[PBE0-D3(BJ) on r2SCAN+rVV10 geometries] low-density amorphous SiO2, one NH3 molecule, energetically preferred site in one glass model, centered 2.4 Å from the nearest atom of the unperturbed network, closest approach N–Si at 2.03 Å (remark: not checked against measurements; the glass is a bond-switching model): dissolution energy (referenced to the free gas, negative if favorable) = -0.71 eV
[PBE0-D3(BJ) on r2SCAN+rVV10 geometries] vitreous ZrSiO4, one He atom, energetically preferred site in one glass model, centered 2.71 Å from the nearest atom of the unperturbed network, closest approach He–O at 2.72 Å (remark: not checked against measurements; a learned potential made the glass): dissolution energy (referenced to the free gas, negative if favorable) = 0.03 eV
[PBEsol on r2SCAN geometries] an extra Mo atom in amorphous HfAl2O5, charge +5, Fermi level at mid-gap, mean over cells' lowest sites (remark: not checked against measurements; a learned potential made the glass): solution energy relative to bulk Mo = 3.22 eV, formation energy with μ_Mo set to the energy of an isolated Mo atom = -3.90 eV
[PBEsol on r2SCAN geometries] an extra Cd atom in organosilicate glass (SiCOH) with two methyl groups to three Si, charge 0, mean over cells' lowest sites (remark: not checked against measurements; the glass is a bond-switching model): solution energy relative to bulk Cd = 1.17 eV, formation energy with μ_Cd set to the energy of an isolated Cd atom = -0.02 eV
[PBE0-D3(BJ) on r2SCAN+rVV10 geometries] vitreous HfSiO4, one Kr atom, energetically preferred site in one glass model, centered 2.59 Å from the nearest atom of the unperturbed network, closest approach Kr–O at 2.82 Å (remark: not checked against measurements; a learned potential made the glass): dissolution energy (referenced to the free gas, negative if favorable) = 0.23 eV
[r2SCAN+rVV10] phosphosilicate glass with one P to eight Si (modelled as Si32P4O74), one Ne atom, at one cell's lowest site, centred 3.08 Å from the nearest atom of the undisturbed glass, closest contact Ne to O 3.09 Å (remark: not checked against measurements; the glass is a bond-switching model): dissolution energy (referenced to the free gas, negative if favorable) = -0.15 eV, zero-point correction to the dissolution energy = 0.01 eV
[DD-PBE0 on r2SCAN geometries] interstitial Sb in amorphous Al2O3, charge state +1, EF at midgap, averaged over the lowest-energy site of each cell (remark: not checked against measurements; a learned potential made the glass): formation energy with μ_Sb set to the energy of an isolated Sb atom = -0.11 eV
[r²SCAN] an extra Cu atom in fluorosilicate glass (SiOF) with 7% F, charge +2, Fermi level at mid-gap, mean over cells' lowest sites (remark: not checked against measurements; the glass is a bond-switching model): solution energy relative to bulk Cu = 5.25 eV, formation energy with μ_Cu set to the energy of an isolated Cu atom = 1.35 eV
[RPBE on r2SCAN geometries] cobalt silicide (CoSi2) (space group Fm-3m), ruthenium substitutional on silicon (remark: not checked against measurements): dissolution energy of Ru with elemental bulk Ru and Si as reference states = 0.69 eV
[r²SCAN] vanadium nitride (VN) (space group P-6m2), tungsten substitutional on vanadium, chemical potentials bounded by the elemental phases or spontaneous vacancy formation, competing compounds not considered (remark: not checked against measurements): W impurity formation energy in the V-rich limit, referenced to bulk W = 1.34 eV, W impurity formation energy in the N-rich limit, referenced to bulk W = -1.37 eV
[RPBE on r2SCAN geometries] titanium aluminum nitride (Ti2AlN) (space group P63/mmc), molybdenum substitutional on titanium (remark: not checked against measurements): dissolution energy of Mo with elemental bulk Mo and Ti as reference states = 1.52 eV
[r2SCAN+rVV10 on rescaled r2SCAN geometries] ruthenium silicide (RuSi) (space group Pm-3m), bound Cl–vacancy pair, with the vacancy on the Ru site,, Cl coordinated by 6 Si and 2 Ru, vacancy formation energy included, Cl from HCl releasing H2, removed Ru referenced to elemental Ru (remark: not checked against measurements): solution energy without ZPE correction = 7.20 eV, impurity solution energy after r2SCAN zero-point correction = 7.20 eV